Simulation summary

formula; symmetry; system; theory; result; expt.
Mo2ZrCN2; I4/mmm; -; RPBE; average DOS within approximately ±0.2 eV of the Fermi level 0.548 states/eV per atom; -
Ga3Al3N5Sb; Cm; -; DFT (PBEsol); average nearest-neighbor distance at the 4-coordinate Sb site 2.500 Å; -
PdPtNi2; Cmmm; -; LDA (VWN); "average DOS within approximately ±0.2 eV of the Fermi level 1.738 states/eV per atom; average Fermi velocity 2.455 10⁵ m/s; spin polarization near EF -49.41 %; largest single-site spin moment (m_max) 0.631 μB"; -
Ni3Fe; Pmmn; (001) plane strained biaxially by +3%, remaining dimensions unchanged; DFT (PBE); magnetic moment per atom 1.2 μ_B/atom; unstrained Ni3Fe (Cu3Au type, Pm-3m): saturation moment per atom = 1.2 μB (ordered, approximate)